Crystal & System & Theory & Remark & Result \\
\hline
an O vacancy near the interface of amorphous SiO2 on amorphous InGaZnO4 & 5.9 Å into the amorphous SiO2 from interface 2, total charge +1, reaction: Si-H-Si → Si-Si + H on a nearby anion & HISS & one path at one site in one model; not checked against measurements & E$_{TS}$ − E$_{IS}$ 2.45 eV; E$_{a}$,rev 2.04 eV; reaction energy 0.41 eV \\
missing O atom near the interface of amorphous ZrO$_{2}$ with amorphous SiO$_{2}$ & 1.5 Å into the amorphous SiO2 from interface 1, total charge +1, reaction: H in the O vacancy → the vacancy + H on a nearby anion & HISS & one path at one site in one model; may include a change elsewhere in the stack; not checked against measurements & E$_{TS}$ − E$_{IS}$ 2.75 eV; E$_{a}$,rev 0.51 eV; reaction energy 2.24 eV \\
a Si dangling bond (backed by two C and one N) near the interface of nitrided SiO2 on 4H-SiC(11-20) & 0.6 Å into the 4H-SiC from interface 2, total charge 0, reaction: Si• + HF → Si-F + H & r2SCAN & one path at one site in one model; not checked against measurements & E$_{TS}$ − E$_{IS}$ 0.73 eV; E$_{a}$,rev 1.64 eV; reaction energy -0.91 eV \\
an O vacancy near the interface of SiO2 on Si0.75Ge0.25(001) strained to Si & 0.1 Å into the amorphous SiO2 from interface 1, total charge 0, reaction: Si-Si + HF → Si-F + H-Si & HISS & one path at one site in one model; not checked against measurements & E$_{TS}$ − E$_{IS}$ 1.84 eV; E$_{a}$,rev 3.32 eV; reaction energy -1.48 eV \\
missing O atom near the interface of amorphous HfO$_{2}$ with amorphous InGa$_{3}$Zn$_{2}$O$_{8}$ & 2.6 Å into the amorphous InGa3Zn2O8 from interface 2, total charge +2, reaction: H in the O vacancy + H on a nearby anion → the vacancy + H2 & HSE06 & one path at one site in one model; the reactants have a lower arrangement; not checked against measurements & E$_{TS}$ − E$_{IS}$ 0.58 eV; reaction energy 0.37 eV \\
O vacancy adjacent to the Si(001)/SiO$_{2}$ interface in model 2 & 5.0 Å into the amorphous SiO2 from interface 1, total charge +1, reaction: Si-H-Si → Si-Si + H on a nearby anion & HISS & one path at one site in one model; not checked against measurements & E$_{TS}$ − E$_{IS}$ 2.67 eV \\
a Si dangling bond (backed by three Si) near the interface of Al2O3 on Si(001) & 0.5 Å into the Si from interface 2, the lower (001) face of Si against Al2O3, total charge 0, reaction: Si• + HF → Si-F + H & HSE06 & one path at one site in one model; the released atom ends up bonded, not free; an end point may not be fully relaxed; more than one step, with one saddle converged; the path dips below its start; not checked against measurements & E$_{TS}$ − E$_{IS}$ 0.55 eV \\
missing O atom near the interface of amorphous Al$_{2}$O$_{3}$ with amorphous InGaZnO$_{4}$ & 2.5 Å into the amorphous InGaZnO4 from interface 2, total charge +2, reaction: H in the O vacancy + H on a nearby anion → the vacancy + H2 & HSE06 & one path at one site in one model; an end point may not be fully relaxed; the reactants have a lower arrangement; not checked against measurements & E$_{TS}$ − E$_{IS}$ 1.11 eV; reaction energy 0.38 eV \\
missing O atom near the interface of amorphous HfO$_{2}$ with amorphous SiO$_{2}$ & 0.8 Å into the amorphous SiO2 from interface 1, total charge +2, reaction: H in the O vacancy + H on a nearby anion → the vacancy + H2 & r2SCAN & one path at one site in one model; an end point may not be fully relaxed; may include a change elsewhere in the stack; more than one step, with one saddle converged; the path dips below its start; the reactants have a lower arrangement; not checked against measurements & E$_{TS}$ − E$_{IS}$ 0.29 eV \\
missing O atom near the interface of amorphous HfO$_{2}$ with amorphous In$_{2}$O$_{3}$ & 0.6 Å into the amorphous In2O3 from interface 1, total charge +2, reaction: H in the O vacancy + H on a nearby anion → the vacancy + H2 & HSE06 & one path at one site in one model; the reactants have a lower arrangement; not checked against measurements & E$_{TS}$ − E$_{IS}$ 0.78 eV; reaction energy 0.57 eV \\
Si_2O≡Si dangling bond near the interface in Si(001)/SiO$_{2}$/HfO$_{2}$ & 0.6 Å into the Si from interface 1, the upper (001) face of Si against SiO2, total charge 0, reaction: Si• + H2S → Si-SH + H & r2SCAN+rVV10 & one path at one site in one model; the released atom ends up bonded, not free; more than one step, with one saddle converged; not checked against measurements & E$_{TS}$ − E$_{IS}$ 0.26 eV; E$_{a}$,rev 1.32 eV \\
GeO$_{2}$/Ge(001) interface with a nearby oxygen vacancy & 0.6 Å into the amorphous GeO2 from interface 1, total charge 0, reaction: Ge-Ge + H2 → Ge-H + H-Ge & r2SCAN+rVV10 & one path at one site in one model; the bonds that change differ from those named; may include a change elsewhere in the stack; not checked against measurements & E$_{TS}$ − E$_{IS}$ 1.04 eV; E$_{a}$,rev 1.74 eV; reaction energy -0.70 eV \\
As dangling bond (back-bonded to two Ga and one Al) near the Al$_{2}$O$_{3}$/As-terminated GaAs(001) interface & 1.0 Å into the GaAs from interface 2, the lower As-terminated (001) face of GaAs against Al2O3, total charge 0, reaction: As• + H2 → As-H + H & LC-ωPBE & one path at one site in one model; the released atom ends up bonded, not free; not checked against measurements & E$_{TS}$ − E$_{IS}$ 0.81 eV \\
As_2O≡Ga• near Al$_{2}$O$_{3}$ on cation-terminated In$_{0.5}$Ga$_{0.5}$As(001) & 0.5 Å into the In0.5Ga0.5As from interface 2, the lower cation-terminated (001) face of In0.5Ga0.5As against Al2O3, total charge 0, reaction: Ga-H + H2O → Ga-OH + H2 & r2SCAN+rVV10 & one path at one site in one model; an end point may not be fully relaxed; more than one step, with one saddle converged; not checked against measurements & E$_{TS}$ − E$_{IS}$ 0.79 eV \\
interface between Si$_{4}$O$_{5}$N$_{2}$ and Si(001) & Si dangling bond (backed by three Si, a centre of the Pb family) near the interface, 0.9 Å into the Si from interface 1, total charge 0, reaction: Si• + H2 → Si-H + H & r2SCAN & one path at one site in one model; the released atom ends up bonded, not free; the reactants have a lower arrangement; the same calculation in HSE06 missed its lab check & E$_{TS}$ − E$_{IS}$ 0.15 eV; reaction energy -0.16 eV \\
regular O atom near the interface of amorphous Al2O3 on β-Ga2O3(-201) & 1.4 Å into the amorphous Al2O3 from interface 1, total charge +1, reaction: O-H → H on another O, sought towards the channel's middle & r2SCAN & one path at one site in one model; not checked against measurements & E$_{TS}$ − E$_{IS}$ 0.29 eV; E$_{a}$,rev 0.50 eV; reaction energy -0.21 eV \\
a regular O atom near the interface of amorphous HfO2 on amorphous In3GaZn2O8 & 1.7 Å into the amorphous In3GaZn2O8 from interface 1, total charge +1, reaction: O-H → H on another O, sought towards the channel's middle & HISS & one path at one site in one model; not checked against measurements & E$_{TS}$ − E$_{IS}$ 0.79 eV \\
unsaturated bond on a C atom bonded to three Si atoms, close to the interface of Al$_{2}$O$_{3}$ on 4H-SiC(0001) & 1.0 Å into the 4H-SiC from interface 2, the C face, (000-1), of 4H-SiC against Al2O3, total charge +1, reaction: among the atoms of C-H + H on an anion, a step that breaks C-H, O-Al and O-H and forms C-H, O-H and Al-O & HSE06 & one path at one site in one model; a more direct path may be much lower; not checked against measurements & E$_{TS}$ − E$_{IS}$ 1.77 eV; E$_{a}$,rev 1.25 eV \\
a Ga dangling bond (backed by three N) near the interface of SiO2 on the polar faces of GaN & 0.7 Å into the GaN from interface 1, the Ga face, (0001), of GaN against SiO2, total charge 0, reaction: Ga• + H2O → Ga-OH + H & LC-ωPBE & one path at one site in one model; the released atom ends up bonded, not free; an end point may not be fully relaxed; may include a change elsewhere in the stack; not checked against measurements & E$_{TS}$ − E$_{IS}$ 1.83 eV \\
regular Hf-O bond near the interface of amorphous HfO2 on monolayer WSe2 & 2.4 Å into the amorphous HfO2 from interface 1, total charge 0, reaction: Hf-O + H2O → Hf-OH + H-O & RPBE & one path at one site in one model; not checked against measurements & E$_{TS}$ − E$_{IS}$ 1.01 eV \\
missing O atom near the interface of amorphous HfO$_{2}$ with amorphous InGaZn$_{4}$O$_{7}$ & 0.6 Å into the amorphous InGaZn4O7 from interface 1, total charge 0, reaction: the O vacancy + H2 → 2 H on its cations & RPBE & one path at one site in one model; the H2 is bound to the site; the reactants have a lower arrangement; not checked against measurements & E$_{TS}$ − E$_{IS}$ 0.05 eV \\
an O vacancy near the interface of amorphous Al2O3 on amorphous InGa3Zn2O8 & 2.6 Å into the amorphous InGa3Zn2O8 from interface 1, total charge +2, reaction: H in the O vacancy + H on a nearby anion → the vacancy + H2 & HISS & one path at one site in one model; may include a change elsewhere in the stack; not checked against measurements & E$_{TS}$ − E$_{IS}$ 1.06 eV; E$_{a}$,rev 0.20 eV; reaction energy 0.86 eV \\
N vacancy near the interface of pseudomorphic Al$_{0.25}$Ga$_{0.75}$N on GaN(0001) & 1.0 Å into the Al0.25Ga0.75N from interface 1, the Ga face, (0001), of GaN against Al0.25Ga0.75N, total charge +2, reaction: H in the N vacancy → the vacancy + H on a nearby anion & HSE06 & one path at one site in one model; not checked against measurements & E$_{TS}$ − E$_{IS}$ 2.38 eV \\
an O vacancy near the interface of Al2O3 on Al0.25Ga0.75N(0001) & 4.8 Å into the amorphous Al2O3 from interface 1, the Ga face, (0001), of Al0.25Ga0.75N against Al2O3, total charge +1, reaction: H in the O vacancy → the vacancy + H on a nearby anion & HISS & one path at one site in one model; not checked against measurements & E$_{TS}$ − E$_{IS}$ 2.71 eV; E$_{a}$,rev 0.80 eV; reaction energy 1.91 eV \\
host Zn-O bond close to the interface of an amorphous HfO$_{2}$ film on amorphous InGaZnO$_{4}$ & 0.4 Å into the amorphous HfO2 from interface 1, total charge 0, reaction: Zn-O + H2O → Zn-OH + H-O & RPBE & one path at one site in one model; not checked against measurements & E$_{TS}$ − E$_{IS}$ 1.15 eV; E$_{a}$,rev 1.19 eV; reaction energy -0.03 eV \\
Ga dangling bond back-bonded to three N atoms near the interface of Si$_{3}$N$_{4}$ on the polar faces of GaN & 0.6 Å into the GaN from interface 1, the Ga face, (0001), of GaN against Si3N4, total charge 0, reaction: Ga-H → bare Ga + H on a nearby anion & HSE06 & one path at one site in one model; not checked against measurements & E$_{TS}$ − E$_{IS}$ 1.65 eV; E$_{a}$,rev 0.33 eV; reaction energy 1.32 eV \\
missing O atom near the interface of amorphous Al$_{2}$O$_{3}$ with amorphous In$_{3}$GaZn$_{2}$O$_{8}$ & 1.3 Å into the amorphous In3GaZn2O8 from interface 1, total charge +2, reaction: H in the O vacancy + H on a nearby anion → the vacancy + H2 & HISS & one path at one site in one model; not checked against measurements & E$_{TS}$ − E$_{IS}$ 1.30 eV; E$_{a}$,rev 0.53 eV; reaction energy 0.77 eV \\
Si dangling bond (back-bonded to two Ge and one Si) near the HfO$_{2}$/SiO$_{2}$/Si$_{0.75}$Ge$_{0.25}$(001) interface with Si$_{0.75}$Ge$_{0.25}$ strained to Si & 0.6 Å into the Si0.75Ge0.25 from interface 4, the lower (001) face of Si0.75Ge0.25 against SiO2, total charge 0, reaction: Si-H → bare Si + H on a nearby anion & HISS & one path at one site in one model; the same calculation in HSE06 missed its lab check & E$_{TS}$ − E$_{IS}$ 2.48 eV \\